Computed values

With r2SCAN+rVV10, we obtain for the reaction NH2(g) + H* → NH3(g) (abstraction by a radical) at a surface Si atom on H-covered 3C-SiC(001) 2×1 surface (surface cell area 1.52 nm²) (remark: not checked against measurements; an electron probably moves on adsorption; other bonds change too; the surface has already gained unpaired spins) a precursor-state adsorption energy before reaction (negative = bound) of -1.88 eV.